DFT results

[PBEsol] Mg4HgZnTe6 (space group P3m1, trigonal) (remark: doubtful: two programs disagree under PBEsol): mean atomic volume = 32.7 Å³/atom
[HLE16] Sr2Sn (space group Fm-3m, cubic): direction-averaged hole mass mh (harmonic mean) = 0.746 m₀